{"formula": "orthorhombic Y7In3N2", "sg": "Cmmm", "xc": "PBEsol", "shear modulus [GPa]": 51, "E [GPa]": 127}
{"formula": "Ag3CuIn4Te8", "sg": "P-4", "xc": "r2SCAN+rVV10", "shear modulus [GPa]": 15, "E [GPa]": 41}